DFT results

* Si dangling bond (backed by two N and one O) with added Cl near the interface of Si4O5N2 on Si(001), 4.1 angstroms inside the Si4O5N2 (amorphous) from interface 1: HSE06 (remark: one site in one model; the site was built around H, so may be tight; a lower structure may be missing; not checked against measurements) passivation energy E_pass vs. molecular Cl2 (E_F = E_v + E_g/2 of Si, exothermic if negative) -1.06 eV, energy of the passivation reaction consuming HCl and liberating 1/2 H2, for a Fermi level in the middle of the Si gap (negative values exothermic) -0.08 eV
* a C dangling bond (backed by three Si) with added Cl near the interface of SiO2 on the polar faces of 4H-SiC, 1.0 Å into the 4H-SiC from interface 2, the C face, (000-1), of 4H-SiC against SiO2: HSE06 (remark: one site in one model; the site was built around H, so may be tight; a lower structure may be missing; not checked against measurements) passivation reaction energy E_r w.r.t. Cl2 molecules, with the Fermi energy at the centre of the 4H-SiC band gap (negative values exothermic) -0.40 eV, passivation reaction energy (negative if exothermic) from HCl, releasing 1/2 H2 (Fermi level at mid-gap of 4H-SiC) 0.58 eV
* an O vacancy with added Cl near the interface of amorphous Al2O3 on amorphous InGaZnO4, 1.5 Å into the amorphous InGaZnO4 from interface 1: r2SCAN (remark: one site in one model; a nearby site is lower; a lower state of another sort isn't counted; a lower structure may be missing; not checked against measurements) passivation reaction energy referenced to Cl2 molecules, with the Fermi level at mid-gap of amorphous InGaZnO4 (negative = exothermic) -1.43 eV, energy of reaction for passivation from HCl with 1/2 H2 given off, Fermi energy at midgap of amorphous InGaZnO4 (negative = exothermic) -0.46 eV
* In dangling bond (backed by two As and one O) with added Cl near the interface of HfO2 on In-terminated InAs(001), 0.2 Å inside InAs from interface 1, the cation-terminated top InAs (001) surface capped by HfO2: HSE06 (remark: one site in one model; the site was built around H, so may be tight; a lower structure may be missing; the passivant also bonds to other atoms; not checked against measurements) ΔE(passivation) with Cl2 molecules as the source or sink of atoms, for ε_F at midgap in InAs (negative values exothermic) -1.12 eV, passivation reaction energy (negative if exothermic) from HCl, releasing 1/2 H2 (Fermi level at mid-gap of InAs) -0.14 eV
* an O vacancy with added Cl near the interface of amorphous SiO2 on amorphous InGaZnO4 (model 2), 1.7 Å into the amorphous SiO2 from interface 1: HISS (remark: one site in one model; includes a wider rearrangement of the stack; a nearby site is lower; a lower state of another sort isn't counted; not checked against measurements) passivation reaction energy referenced to Cl2 molecules, with the Fermi level at mid-gap of amorphous InGaZnO4 (negative = exothermic) -2.21 eV, energy of reaction for passivation from HCl with 1/2 H2 given off, Fermi energy at midgap of amorphous InGaZnO4 (negative = exothermic) -1.19 eV
* a Si dangling bond (backed by two Si and one O) with added Cl near the interface of HfO2 on Si(001), 0.5 Å into the Si from interface 1, the upper (001) face of Si against HfO2: r2SCAN (remark: one site in one model; the site was built around H, so may be tight; a lower structure may be missing; the passivant also bonds to other atoms; not checked against measurements) passivation energy E_pass vs. molecular Cl2 (E_F = E_v + E_g/2 of Si, exothermic if negative) -2.67 eV, energy of the passivation reaction consuming HCl and liberating 1/2 H2, for a Fermi level in the middle of the Si gap (negative values exothermic) -1.70 eV
* V_O + Cl near the interface of a-Al2O3 on a-InGa3Zn2O8, 0.3 angstroms inside the InGa3Zn2O8 (amorphous) from interface 1: HSE06 (remark: one site in one model; includes a wider rearrangement of the stack; a lower structure may be missing; not checked against measurements) passivation reaction energy referenced to Cl2 molecules, with the Fermi level at mid-gap of amorphous InGa3Zn2O8 (negative = exothermic) 0.33 eV, energy of reaction for passivation from HCl with 1/2 H2 given off, Fermi energy at midgap of amorphous InGa3Zn2O8 (negative = exothermic) 1.31 eV
* DB_Ge (Ge2O back-bond configuration) with added Cl near the HfO2/Ge(001) interface, 0.3 Å deep in Ge, interface 2, bottom Ge(001)/HfO2 interface: HISS (remark: one site in one model; the site was built around H, so may be tight; a lower structure may be missing; not checked against measurements) passivation energy E_pass vs. molecular Cl2 (E_F = E_v + E_g/2 of Ge, exothermic if negative) -0.90 eV, energy of the passivation reaction consuming HCl and liberating 1/2 H2, for a Fermi level in the middle of the Ge gap (negative values exothermic) 0.12 eV
* O vacancy with added Cl near the interface of orthorhombic Hf0.5Zr0.5O2(100) on amorphous SiO2, 0.7 Å from interface 1, on the orthorhombic Hf0.5Zr0.5O2 side: HISS (remark: one site in one model; not checked against measurements) passivation reaction energy (negative if exothermic) exchanging atoms with Cl2 molecules (Fermi level at mid-gap of orthorhombic Hf0.5Zr0.5O2) -0.17 eV, passivation reaction energy (negative if exothermic) from HCl, releasing 1/2 H2 (Fermi level at mid-gap of orthorhombic Hf0.5Zr0.5O2) 0.85 eV
* As dangling bond (backed by one As, one Ga and one In) with added Cl near the interface of Al2O3 on As-terminated In0.5Ga0.5As(001), 0.9 Å below the upper Al2O3/As-terminated In0.5Ga0.5As(001) interface (interface 1), in the In0.5Ga0.5As: HISS (remark: one site in one model; the site was built around H, so may be tight; a lower structure may be missing; the passivant doesn't stay bonded at the defect; the defect moves or rebonds away from this site; not checked against measurements) ΔE(passivation) with Cl2 molecules as the source or sink of atoms, for ε_F at midgap in In0.5Ga0.5As (negative values exothermic) -1.85 eV, passivation reaction energy (negative if exothermic) from HCl, releasing 1/2 H2 (Fermi level at mid-gap of In0.5Ga0.5As) -0.83 eV
* a Si dangling bond (backed by three N) with added Cl near the interface of SiO2 on Si3N4, 6.8 Å into the amorphous Si3N4 from interface 1: HSE06 (remark: one site in one model; the site was built around H, so may be tight; a lower structure may be missing; not checked against measurements) passivation reaction energy referenced to Cl2 molecules, with the Fermi level at mid-gap of amorphous Si3N4 (negative = exothermic) -0.84 eV, energy of reaction for passivation from HCl with 1/2 H2 given off, Fermi energy at midgap of amorphous Si3N4 (negative = exothermic) 0.14 eV
* V_O + Cl near the interface of a-HfO2 on a-In2O3, 1.0 angstroms inside the HfO2 (amorphous) from interface 1: HSE06 (remark: one site in one model; a lower structure may be missing; not checked against measurements) passivation reaction energy referenced to Cl2 molecules, with the Fermi level at mid-gap of amorphous In2O3 (negative = exothermic) -0.50 eV, energy of reaction for passivation from HCl with 1/2 H2 given off, Fermi energy at midgap of amorphous In2O3 (negative = exothermic) 0.48 eV